TASK run on Na₂MgI₄ in I4/mmm, tetragonal finished: hole effective mass (harmonic mean over directions) = 1.101 mₑ
LDA run on In₄AlAs₂Sb₃ in Cm, monoclinic finished: calculated bandgap energy = 0.00 eV
HISS+SOC run on BaPbSO₆ in P312, trigonal (remark: without LO-TO splitting) finished: highest-frequency Γ mode without LO–TO splitting = 792 cm-1
PBEsol run on rock salt ZrN, -2.4% (111) biaxial strain, out-of-plane dimension fixed finished: density of states N(E) averaged over approximately E_F ± 0.2 eV = 0.306 states/eV per atom, mean carrier speed at the Fermi energy = 10.61 10⁵ m/s, strain energy per atom = 27.05 meV/atom, ⟨σ_∥⟩ (tension positive) = -16.32 GPa
PBEsol run on Al₂O₃ in R3m, rhombohedral, +3% (0001) biaxial strain, out-of-plane dimension fixed finished: strain energy per atom = 28.30 meV/atom, ⟨σ_∥⟩ (tension positive) = 15.61 GPa
r²SCAN run on WZ AlAs, under 3 GPa finished: dilatation ΔV/V = -3.574 %
PET-OMAD-S (machine-learned potential) run on SrZn₂AlGe in I4mm, tetragonal (remark: without LO-TO splitting) finished: highest-frequency Γ mode without LO–TO splitting = 317 cm-1
PET-OMat-S (machine-learned potential) run on HfTi₅W₂Zn₄ in I4/mmm, tetragonal finished: lowest zone-centre optic mode frequency (negative when imaginary) = 74.59 cm-1
PBEsol run on LaSc₂Ga₃ in P4/mmm, tetragonal, biaxial ε_∥ = -1.6%, (001) plane (remark: without LO-TO splitting) finished: highest-frequency Γ mode without LO–TO splitting = 229 cm-1
PBEsol run on PoAlGaTe₄ in I-4, tetragonal finished: lowest zone-centre optic mode frequency (negative when imaginary) = 62.22 cm-1, mean clamped-ion dielectric constant = 14.55, directionally averaged long-wavelength refractive index = 3.814
PET-OMat-S (machine-learned potential) run on Hg₂SnPbP₄ in I-4, tetragonal finished: formation enthalpy = 0.12 eV per atom
DD-r²SCANH run on Li₅GaO₄ in P2/m, monoclinic, fixed Li₅InO₄ cell finished: calculated bandgap energy = 6.23 eV
r²SCAN0+SOC run on Ba₄SeS₂Te in Pmmm, orthorhombic finished: calculated bandgap energy = 3.34 eV
MACE-MPA-0 (machine-learned potential) run on ZnCd₂S₂Te in Cm, monoclinic finished: average volume per atom = 27.0 Å3/atom
SevenNet-0 (machine-learned potential) run on RuRhAu₂ in I-4m2, tetragonal finished: formation enthalpy = 0.35 eV per atom
LDA run on Ru₃Pt₂Ni in P4/mmm, tetragonal finished: lowest zone-centre optic mode frequency (negative when imaginary) = 97.16 cm-1